{"compound": "diamond-cubic Ge", "space_group": "Fd-3m", "system": "Co on Ge's site, at the measured lattice, charge -2, spin 3/2, about Td symmetry, nucleus: Ge with 4 Ge at 2.44 to 2.45 Å, 6.18 Å from the atom with the most spin, mean of 12 alike", "method": "r²SCAN on HSE06 geometries", "remark": "the isotropic part lacks core polarization", "⁷³Ge isotropic HF parameter a [MHz]": -3.86, "anisotropic ⁷³Ge hyperfine coupling constant b (A∥ = a + 2b) [MHz]": -0.25}
{"compound": "tetragonal GeO2", "system": "Ag_Ge, charge -1, spin 1, about D2h symmetry, nucleus: Ge with 6 O at 1.82 to 1.92 Å, 3.46 Å from the atom with the most spin, mean of 4 alike", "method": "r²SCAN on HSE06 geometries", "remark": "the isotropic part lacks core polarization", "⁷³Ge isotropic HF parameter a [MHz]": -1.91, "anisotropic ⁷³Ge hyperfine coupling constant b (A∥ = a + 2b) [MHz]": -0.19}